Simulation summary

crystal	symmetry	system	functional	result
Pd<sub>2</sub>Ni<sub>2</sub>SiGe<sub>3</sub>	Pm, #6	-3% biaxial strain parallel to (001)	r²SCAN+rVV10	D(E) averaged from about 0.2 eV below to about 0.2 eV above E<sub>F</sub> 0.344 states/eV per atom
PbCd<sub>3</sub>S<sub>4</sub>	R3m, #160	-	r²SCAN	electron band mass 0.31 m_0
BiRuO<sub>3</sub>	R3c, #161	under uniaxial strain of -1.2% in the [0001] direction	r²SCAN	cell length a 5.762 angstrom; lattice parameter c 12.58 angstrom; volumetric mass density 9.864 g/cc; average nearest-neighbor distance 2.112 angstrom; shortest O–X distance (X in the first shell) 2.049 angstrom; distance from oxygen to the furthest atom in its first coordination sphere 2.068 angstrom
W<sub>2</sub>CuAl<sub>5</sub>	P4/mmm, #123	+0.8% biaxial strain parallel to (110)	GGA-PBE	mean atomic volume 15 Å³/atom